hexagonal La2O3 [P-3m1], Hf on La's site next to a vacancy of O, charge +1, on the O site with 6 La at 2.73 Å, atom: Hf with 5 O at 2.04 to 2.20 Å, part of the defect | r2SCAN (remark: leaves out electrons in basins with no nucleus) | ground-state Bader charge of Hf 2.07 e
the reaction HCN* → CH* + N* on Si-terminated TaSi2(10-12) precovered with 7.9 Si per nm², 1.53 nm² cell | rev-vdW-DF2 (remark: this method missed its lab check on clean surfaces' barriers; the surface itself rearranges) | Ea of the reverse step, with the products adsorbed apart as the reference 1.95 eV
SiGe (F-43m) with Mn on 1.56% of the Ge sites (3.7×10²⁰ cm⁻³), ordered alloy, periodic array of neutral dopants, at the undoped r2SCAN lattice, no spin-orbit coupling | r2SCAN (remark: not checked against measurements) | calculated energy gap of the pure host crystal 0.773 eV
one B atom on free-standing monolayer 1H-MoS2 with two S vacancies, one in each face and as close as they can be | rev-vdW-DF2 on r2SCAN+rVV10 geometries (remark: r2SCAN+rVV10 missed the one such barrier measured; bonds of the sheet break open; partly strain, at r2SCAN+rVV10's lattice constant) | transition-state energy for permeation relative to the free atom -4.69 eV | TS energy for passing through the layer relative to the pristine-layer adatom -2.01 eV
indium gallium oxide (amorphous, 1 In per 1 Ga), O atom (bonded to 1 In and 2 Ga; 3.97 Å from the defect) at interstitial H (charge +1; as a hydroxyl; nearest metals Ga at 2.3 Å, Ga at 2.5 Å, In at 2.7 Å, In at 2.8 Å and Ga at 3.3 Å) | r2SCAN (remark: not checked against measurements; a learned potential made the glass; includes a lasting rearrangement of the glass; without the cell's charged background, about 0.2 eV higher per unit of positive charge; with the core hole its sign may differ) | initial-state chemical shift of the O 1s binding energy from its mean in the defect-free film -0.06 eV | initial-state contribution to the O 1s binding energy shift, referenced to the same atom with no defect present 0.20 eV
AlGa3P4 [P-43m, cubic], Li(Al), alloy with ordered site occupancies | DD-RSH-CAM (remark: a charge may not be stable) | (+4/0) thermodynamic transition level above the valence band edge 0.22 eV | (+4/0) thermodynamic transition level below the conduction band edge 2.15 eV
bare Si0.5Ge0.5(100), with buckled dimers (p(2×2)), C atom (in CH3; bonded to 3 H, and to Si of the surface) of reacted InMe3 (split into CH3In (on Ge and Si), CH3 (on Ge) and CH3 (on Si)), coverage 0.82 per nm² | HSE06 ΔSCF on r2SCAN+rVV10 geometries (remark: its lab check passed, but had no case like this; one random arrangement of the alloy; other products may be lower) | C 1s binding energy (referenced to the vacuum level of the adsorbate-free surface, calibrated to one measured line) 288.87 eV
amorphous mixed oxide of indium, gallium and zinc in the atomic proportions 2:3:1, O atom (bonded to 2 In and 1 Ga; 2.67 Å from the defect) at an O vacancy (charge +2; the missing O was bonded to 4 In; nearest metals In at 2.2 Å, In at 2.4 Å, In at 2.6 Å, Ga at 2.7 Å and In at 2.8 Å) | LAK on r2SCAN geometries (remark: such values missed their lab check; a learned potential made the glass) | oxygen-17 quadrupolar coupling C_Q 5.21 MHz
SiCl4* dissociation into SiCl3* and Cl* on Si-terminated NbSi2(10-12) with 16.3 preadsorbed F atoms per nm², 1.53 nm² of surface per periodic cell | harmonic transition-state theory on r2SCAN+rVV10//rev-vdW-DF2 (remark: the same calculation in rev-vdW-DF2 missed its lab check on clean surfaces' barriers; the layer has a lower arrangement that the search missed; the barrier may be too high, as the path starts above the reactants' lowest state; the surface itself rearranges; counts from the reactant's rearranged layer; the top may be too high, as its layer is in a higher form than the reactant's; may include a further rebuilding of the surface; may be too fast, as any rise to the separated fragments isn't counted) | log₁₀ of the reaction probability per gas-surface collision at 300 °C, without blocking by the layer -32.4
exchange reaction BH(CH3)2(g) + SiH4(g) → BH2CH3(g) + SiH3CH3(g) | ωB97M-V//ωB97X-D3(BJ) (remark: not checked against measurements) | molar reaction enthalpy ΔrH at T = 298 K 14.8 kJ/mol | reaction Gibbs energy ΔrG at 100 °C and 1 bar 11.2 kJ/mol | reaction Gibbs energy ΔrG at 200 °C and 1 bar 9.9 kJ/mol | reaction Gibbs energy ΔrG at 300 °C and 1 bar 8.5 kJ/mol | reaction Gibbs energy ΔrG at 400 °C and 1 bar 7.0 kJ/mol
CH2 on the Al/Rh-terminated (110) surface of RhAl at an initial Al(CH3) coverage of 5.9 nm⁻², 1.01 nm² of surface per periodic cell | optB88-vdW//rev-vdW-DF2 (remark: the same calculation in rev-vdW-DF2 missed its lab check on clean surfaces) | energy of formation from CH4(g) and H2(g) 2.04 eV | E_ads − E_ads(clean surface), positive if weaker 0.70 eV
β-Ga2O3 [C2/m], F on O's site next to Sn on Ga's site, charge 0, on the O site with 3 Ga at 1.84 to 1.94 Å and the Ga site with 6 O at 1.94 to 2.07 Å, atom: O with 2 Ga at 1.82 to 1.83 Å and 1 Sn at 2.13 Å, 2.1 Å from the defect | PBEsol ΔSCF on r2SCAN geometries (remark: such values missed their lab check) | O 1s binding energy shift with respect to the corresponding site in the pristine bulk -0.39 eV | O 1s XPS chemical shift vs. the mean of all oxygen sites in the defect-free crystal -0.28 eV